Simulation summary

r2SCAN meta-GGA predicts that the VCr3(100) surface (space group Fm-3m) has an E_surf of 2.46 J/m².